Calculated properties

Q: What does PET-OMat-S (machine-learned potential) give for Co6Ni2AgAl6 in Fmmm, #69?
A: The VRH shear modulus G is 52.19 GPa, the VRH Young's modulus is 140.4 GPa, the Poisson's ratio (Voigt–Reuss–Hill average) is 0.345, the longitudinal sound speed in the polycrystalline material is 5.769 km s⁻¹, the polycrystalline shear wave velocity is 2.803 km s⁻¹ and the Debye characteristic temperature from elastic data is 405.7 K.

Q: What does GGA-PBEsol give for Ag3LaAs2 in P-3m1, #164?
A: The VRH shear modulus G is 27.54 GPa, the VRH Young's modulus is 75.05 GPa, the C11 is 169.4 GPa, the C12 is 72.81 GPa, the C13 is 60.29 GPa and the C33 is 113.7 GPa.

Task: estimate the MACE-MPA-0 (machine-learned potential) result for Mg6PbO8 in Fm-3m, #225.
Answer: VRH shear modulus G 75.67 GPa, VRH Young's modulus 187.5 GPa, C11 186.8 GPa, C12 86.20 GPa, C44 99.49 GPa and Poisson's ratio (Voigt–Reuss–Hill average) 0.239

Q: What does MACE-MPA-0 (machine-learned potential) give for TaW4TiN6 in P-6m2, #187?
A: The VRH shear modulus G is 150.5 GPa, the VRH Young's modulus is 400.1 GPa, the C11 is 638.3 GPa, the C12 is 305.5 GPa, the C13 is 237.1 GPa and the C33 is 680.4 GPa.

Task: estimate the PET-OMat-S (machine-learned potential) result for Sr2PdPtAu2Al4 in Amm2.
Answer: VRH shear modulus G 25.07 GPa, VRH Young's modulus 67.28 GPa, Poisson's ratio (Voigt–Reuss–Hill average) 0.342, longitudinal sound speed in the polycrystalline material 3.691 km s⁻¹, polycrystalline shear wave velocity 1.809 km s⁻¹ and Debye characteristic temperature from elastic data 218.5 K

Q: What does SevenNet-l3i5 (machine-learned potential) give for Fe3NiSi4 in R3, #146?
A: The VRH shear modulus G is 67.75 GPa, the VRH Young's modulus is 184.1 GPa, the C11 is 323.1 GPa, the C12 is 185.5 GPa, the C13 is 155.4 GPa and the C33 is 319.0 GPa.

Q: What does SevenNet-0 (machine-learned potential) give for Y2WMoGe2C in Cm?
A: The VRH shear modulus G is 33.62 GPa, the VRH Young's modulus is 91.80 GPa, the Poisson's ratio (Voigt–Reuss–Hill average) is 0.365, the longitudinal sound speed in the polycrystalline material is 4.507 km s⁻¹, the polycrystalline shear wave velocity is 2.077 km s⁻¹ and the Debye characteristic temperature from elastic data is 262.4 K.

Task: estimate the GGA-PBEsol result for In4Al2Sb3As3 in P-4m2 (on the lattice of In4Ga2Sb3As3).
Answer: VRH shear modulus G 25.25 GPa, VRH Young's modulus 65.37 GPa, C11 91.21 GPa, C12 26.82 GPa, C13 41.25 GPa and C33 75.47 GPa

Task: estimate the PET-MAD-S 1.6 (machine-learned potential) result for InSnSb in Cm.
Answer: VRH shear modulus G 19.44 GPa, VRH Young's modulus 50.66 GPa, Poisson's ratio (Voigt–Reuss–Hill average) 0.303, longitudinal sound speed in the polycrystalline material 3.132 km s⁻¹, polycrystalline shear wave velocity 1.666 km s⁻¹ and Debye characteristic temperature from elastic data 182.3 K

Task: estimate the MACE-MPA-0 (machine-learned potential) result for Mg5NiIn in P4/mmm, #123.
Answer: VRH shear modulus G 22.53 GPa, VRH Young's modulus 57.53 GPa, C11 69.87 GPa, C12 31.21 GPa, C13 32.49 GPa and C33 56.30 GPa

Task: estimate the PET-OMat-S (machine-learned potential) result for Ta3Co in Cmcm, #63.
Answer: VRH shear modulus G 38.23 GPa, VRH Young's modulus 107.6 GPa, Poisson's ratio (Voigt–Reuss–Hill average) 0.407, longitudinal sound speed in the polycrystalline material 3.985 km s⁻¹, polycrystalline shear wave velocity 1.579 km s⁻¹ and Debye characteristic temperature from elastic data 210.1 K

Q: What does MACE-MPA-0 (machine-learned potential) give for LaAgZn2 in Fm-3m?
A: The VRH shear modulus G is 15.74 GPa, the VRH Young's modulus is 43.59 GPa, the C11 is 83.49 GPa, the C12 is 52.45 GPa, the C44 is 15.89 GPa and the Poisson's ratio (Voigt–Reuss–Hill average) is 0.384.

Task: estimate the SevenNet-l3i5 (machine-learned potential) result for CaCdMo2O8 in I-4, #82.
Answer: VRH shear modulus G 22.56 GPa, VRH Young's modulus 61.88 GPa, C11 124.8 GPa, C12 59.05 GPa, C13 60.05 GPa and C33 113.8 GPa

Task: estimate the MACE-MPA-0 (machine-learned potential) result for MgSn5Se6 in C2/m.
Answer: VRH shear modulus G 18.41 GPa, VRH Young's modulus 48.51 GPa, Poisson's ratio (Voigt–Reuss–Hill average) 0.318, longitudinal sound speed in the polycrystalline material 3.497 km s⁻¹, polycrystalline shear wave velocity 1.808 km s⁻¹ and Debye characteristic temperature from elastic data 201.3 K

Task: estimate the SevenNet-l3i5 (machine-learned potential) result for InAlPBi in P3m1, #156 (in the InAlPSb lattice).
Answer: VRH shear modulus G 16.99 GPa, VRH Young's modulus 46.22 GPa, C11 68.19 GPa, C12 37.39 GPa, C13 46.37 GPa and C33 122.2 GPa

Q: What does PET-OMat-S (machine-learned potential) give for Co7Al2 in P-3m1?
A: The VRH shear modulus G is 61.56 GPa, the VRH Young's modulus is 165.6 GPa, the C11 is 313.4 GPa, the C12 is 132.2 GPa, the C13 is 91.52 GPa and the C33 is 345.8 GPa.

Task: estimate the PET-OMAD-S (machine-learned potential) result for Ca3Cu2Zn2P4 in P-3m1, #164.
Answer: VRH shear modulus G 49.66 GPa, VRH Young's modulus 122.2 GPa, C11 172.9 GPa, C12 44.56 GPa, C13 38.31 GPa and C33 108.4 GPa

Task: estimate the SevenNet-l3i5 (machine-learned potential) result for HfNbRuNi in P4mm.
Answer: VRH shear modulus G 12.84 GPa, VRH Young's modulus 37.69 GPa, C11 216.6 GPa, C12 162.8 GPa, C13 186.6 GPa and C33 227.0 GPa

Task: estimate the MACE-MPA-0 (machine-learned potential) result for Pt2GaSi in P2_1/m, #11.
Answer: VRH shear modulus G 58.55 GPa, VRH Young's modulus 155.2 GPa, Poisson's ratio (Voigt–Reuss–Hill average) 0.326, longitudinal sound speed in the polycrystalline material 4.206 km s⁻¹, polycrystalline shear wave velocity 2.139 km s⁻¹ and Debye characteristic temperature from elastic data 284.2 K

Task: estimate the GGA-PBEsol result for Ba2Li2HfS5 in C2/m.
Answer: VRH shear modulus G 26.82 GPa, VRH Young's modulus 67.38 GPa, Poisson's ratio (Voigt–Reuss–Hill average) 0.256, longitudinal sound speed in the polycrystalline material 4.200 km s⁻¹ and polycrystalline shear wave velocity 2.405 km s⁻¹

Task: estimate the Stillinger-Weber (force field) result for Zn2CdHg2Se2Te3 in P1 (P1 order with 59% unlike pairs).
Answer: VRH shear modulus G 20.97 GPa, VRH Young's modulus 55.51 GPa, highest zone-center phonon frequency of the computed cell 296.6 1/cm, energy difference ΔE with respect to the Cm arrangement having 54% dissimilar-atom pairs 3.586 meV per atom, Poisson's ratio (Voigt–Reuss–Hill average) 0.324 and longitudinal sound speed in the polycrystalline material 3.457 km s⁻¹

Q: What does PET-OMat-S (machine-learned potential) give for Nb8Fe in I4/mmm, #139?
A: The VRH shear modulus G is 28.84 GPa, the VRH Young's modulus is 82.12 GPa, the C11 is 253.5 GPa, the C12 is 132.4 GPa, the C13 is 142.0 GPa and the C33 is 272.1 GPa.

Q: What does PET-OMat-S (machine-learned potential) give for Ti4Ru2NiAl9 in P4mm, #99?
A: The VRH shear modulus G is 58.51 GPa, the VRH Young's modulus is 152.2 GPa, the C11 is 181.0 GPa, the C12 is 94.77 GPa, the C13 is 103.8 GPa and the C33 is 178.4 GPa.

Q: What does MACE-MPA-0 (machine-learned potential) give for Sr2CaB6O12 in R-3, #148?
A: The VRH shear modulus G is 26.98 GPa, the VRH Young's modulus is 69.85 GPa, the C11 is 157.6 GPa, the C12 is 55.72 GPa, the C13 is 20.86 GPa and the C33 is 63.79 GPa.